H-covered GaN(0001), with one Si atom in the nearest like top site that isn't bonded to the site, reaction H* + H* → H2(g) (recombinative desorption) at two neighbouring top atoms (Ga-H and Ga-H), H on three top atoms in four, 1.05 nm² cell
functional: RPBE//r2SCAN+rVV10
remark: r2SCAN+rVV10 missed its lab check on barriers
activation energy: 1.84 eV
reverse activation energy from the adsorbed products: 0.10 eV

p(2×2) asymmetric-dimer structure of clean Si0.5Ge0.5(100), reaction SiH3Me → SiH2Me* + H* (SiH3Me = methylsilane), 1.22 nm² cell, gas at 10 Pa
functional: transition-state theory on rev-vdW-DF2//r2SCAN+rVV10
remark: this method missed its lab check on sticking probabilities; a lower path may exist; one random arrangement of the alloy; the product can fall back, so it assumes a further step that takes 1 s
log10(r_net / s⁻¹) per site at 150 °C, competing reactions neglected: 1.3
log10(r_net / s⁻¹) per site at 250 °C, competing reactions neglected: 1.3
log10(r_net / s⁻¹) per site at 350 °C, competing reactions neglected: 0.8
log10(r_net / s⁻¹) per site at 450 °C, competing reactions neglected: -0.8

the aqueous half-reaction [Cu(N2H4)(H2O)5]²⁺ + e⁻ ⇌ [Cu(N2H4)(H2O)2]⁺ + 3 H2O, ligand, in any protonation state: hydrazine
functional: PBE0-D3(BJ)/SMD//B3LYP-D4 with no outer waters and a literature proton hydration energy
remark: the same calculation in ωB97M-V/SMD missed its lab check; the method's mean absolute error on like measurements is 0.38 V
standard reduction potential on the SHE scale: 0.48 V

low-density non-crystalline InGaZnO4 (mass density 5.24 g/cm³), O atom (bonded to 3 In; 3.44 Å from the defect) at interstitial H (charge -1; as a hydroxyl; nearest metals Ga at 2.5 Å, In at 2.6 Å, In at 2.8 Å, In at 2.8 Å and In at 3.1 Å)
functional: HSE06 on r2SCAN geometries
remark: such values missed their lab check; a learned potential made the glass; metals trap two of the electrons, and in HSE06 such forms are almost never as stable as charge +1
¹⁷O quadrupolar coupling constant C_Q: 5.63 MHz

V_O in amorphous In-Zn-O (In:Zn = 1:1 at. ratio), 162-atom sample no. 2
functional: HSE06 (relaxed in HSE06)
remark: a learned potential made the glass; not checked against measurements; the RPA puts such levels lower in energy
EC − ε(+2/0) with each charge state at its lowest-energy site: -0.20 eV

TMGa/Pd(111) (clean surface), coverage 0.95 per nm², reacted: split into GaCH3 (on Pd) and 2 × CH3 (on Pd), 2 Ga-C bonds opened
functional: vdW-DF2
length of the shortest adsorbate-to-surface Ga-Pd bond: 2.48 Å

Si(001)-(2×1) surface terminated with hydrogen except at the reaction site, band of the Si-H stretch of SiH bonded to Cl and two Si (one mode per cell) at the reacting site before the step Cl* + H* → HCl(g) (with one atom from each of two neighbouring top atoms that aren't dimerised (SiH-Cl and SiH-H); each site atom also has an outer H), 2.4 nm² cell
functional: r2SCAN+rVV10
bond length averaged over the stretching bonds: 1.490 Å
Cartesian interatomic force constant along the bond: 15.8 eV/Å²

N-for-O substitution in amorphous In-Ga oxide with 3 In to every 1 Ga, at an O site originally bonded to Ga at 1.84 Å, Ga at 1.98 Å, In at 2.24 Å, In at 2.43 Å
functional: r2SCAN meta-GGA
remark: a learned potential made the glass; not checked against measurements, and a related check on crystals missed; a single hole may be bound too weakly; one site in one model
donor ionization energy (+/0): 0.04 eV
(0/-) charge transition level below the CBM: 0.29 eV
(+/0) charge transition level above the VBM: 1.23 eV
acceptor ionization energy (0/-): 0.98 eV

Ti(CH3CH(CH3)O)4 adsorbed on N/Ti-terminated TiN(100)
functional: RPBE//rev-vdW-DF2
remark: the same calculation in rev-vdW-DF2 missed its lab check
adsorbate binding energy (negative = attractive): -0.33 eV
formation energy taking Ti(s), CH4(g), H2O(g) and H2(g) as the reference states: 6.43 eV

Ti_3 cluster on the clean TiC(100) surface, unreacted with the surface
functional: RPBE
remark: the same calculation in r2SCAN+rVV10 missed its lab check; the program warned about an electronic state
energy of the heaped or upright form less the flat-lying form: 2.41 eV

polar orthorhombic (Pca21) HfO2 with Ce on 6.25% of the cation sites, (111) film at +3% biaxial strain, one quasi-random Hf30Ce2O64 cell
functional: DFT-LDA
remark: not checked against measurements
average low-frequency dielectric constant at constant strain: 26.6
static dielectric constant normal to the film at fixed strain: 24.5
mean optical dielectric constant: 5.32
clamped static relative permittivity along a (long axis): 22.1
static dielectric tensor component ε22 at constant strain: 29.3
static dielectric constant parallel to the polarization axis c at constant strain: 28.4

gaseous Mn(O2CH)2, name: bis(formato)manganese
functional: ωB97M-V without VV10//ωB97X-D3(BJ)
magnitude of the dipole moment: 0.01 D

Al(CH3)2BrCl* → Al(CH3)2Cl* + Br* on the Al-terminated Al3Ta(110) surface
functional: r2SCAN+rVV10//rev-vdW-DF2
remark: this method puts whole depositions too far uphill
reaction energy with each species adsorbed separately: -0.41 eV

Zr(NEt2)4 adsorbed on α-cristobalite SiO2(101) with 4.9 single silanols per nm², coverage 0.61 per nm², reacted: ZrC16H42N4 (with H2 from the surface, on O)
functional: RPBE-D3//r2SCAN+rVV10
remark: the same calculation in r2SCAN+rVV10 missed its lab check; other products may be lower
energy change on reactive adsorption of the gas-phase molecule (negative if exothermic): -2.32 eV

rearranged F-containing amorphous Al2O3 after replacement of 1.8 O/nm² with 2 F each, 1.11 nm² cell
functional: r2SCAN+rVV10
remark: a rebuilt layer, which a real surface needn't reach; one patch of a glass that a learned potential made
nbb,broken per simulation cell: 2

θ-CuGa2
functional: r2SCAN meta-GGA
remark: not checked against measurements
total Fermi surface area, summed over both spins: 30.5 Å⁻²
Fermi velocity averaged over the Fermi surface: 12.8 ×10⁵ m/s
DOS at EF: 0.235 states/(eV atom)

Ti substituting for Si at the asymmetric 82° grain boundary (-1 3 -2)/(-1 0 1) in C54 TiSi2, lowest arrangement found, 4.97 antisite atoms per nm², with a the shortest axis and c the longest
functional: LAK + Landauer transport
remark: the same calculation in r2SCAN missed its lab check on pure metals' clean boundaries; includes any change in the boundary's own structure; a lower structure may exist; without spin, though a magnetic state lies lower
solute contribution to the specific grain boundary resistance: 0.29 fΩ m²

Mo(NH3)(OH) adsorbed on Mo/N-terminated β-Mo2N(001)
functional: rev-vdW-DF2
remark: this method missed its lab check
formation energy taking Mo(s), NH3(g), H2O(g) and H2(g) as the reference states: -0.87 eV

Al5W (P6322), antisite disorder, long-range order parameter 0.74, where 1 is ordered and 0 random
functional: LDA on PBEsol geometries
DOS at EF: 0.34 states/(eV atom)
ΔE per atom with respect to the ideal crystal: 0.084 eV per atom

Ru-site Si at the [1-10] symmetric tilt Σ3 (112) grain boundary in CsCl-type RuAl, one solute atom per 0.87 nm²
functional: r2SCAN meta-GGA
remark: not checked against measurements; the host has moments that may be an artifact
Rice-Wang change in work of separation per solute atom, solute at its most stable site on either fracture surface (negative if embrittling): -2.17 eV
ΔW_sep (solute at its lowest-energy fracture-surface site): -0.40 J m⁻²
free surface segregation energy E_seg (bulk RuAl substitutional reference, solute in its lowest-energy site on either fracture surface, exothermic negative): -3.02 eV

bare W(110) surface, ordered monolayer of the alkyne C14H26 (R-C≡CH → RCC* + ½ H2, R = dodecyl), 4.04 molecules per nm², 2 per cell
functional: rev-vdW-DF2
remark: this kind of calculation missed its lab check; such tilts were far too large
average tilt of the tails away from the perpendicular to the surface: 42.5 degrees

substitutional Zn at a lattice site 0.7 Å below the stepped Ir(211) surface
functional: r2SCAN+rVV10 on rescaled rev-vdW-DF2 geometries
remark: the same calculation in rev-vdW-DF2 missed its lab check on pure metals
E_sub (Zn replacing Ir, solid Zn and Ir as references): -0.99 eV
energy of segregation from the corresponding site 4.6 Å deep to this site (negative if favorable): -0.95 eV

bare Pt(111) as against amorphous SiO2 with 4.1 × 10¹⁴ OH/cm², initial uptake of bis(tert-butylimido)bis(dimethylamido)molybdenum with no inhibitor, precursor at 10 Pa
functional: transition-state theory on optB88-vdW//r2SCAN+rVV10 (no better than guessing on published processes)
remark: r2SCAN+rVV10 missed its lab check on sticking probabilities; first steps on ideal surfaces, not a film's selectivity; one patch of a glass that a learned potential made; the slab has a lower form; this approach missed its lab check on selectivity; uptake on Pt(111) may be too high; uptake on SiO2 may be too high
decadic logarithm of the uptake rate ratio r(Pt(111))/r(SiO2) at 150 °C: 0.0
decadic logarithm of the uptake rate ratio r(Pt(111))/r(SiO2) at 250 °C: 0.0
decadic logarithm of the uptake rate ratio r(Pt(111))/r(SiO2) at 350 °C: 0.0

gas-phase electron-impact dissociative ionization e + Pb(OH)2 → Pb(OH)⁺ + OH + 2e
functional: r2SCAN-D4//ωB97X-D3(BJ)
remark: not checked against measurements
thermodynamic threshold (T = 0 K): 10.43 eV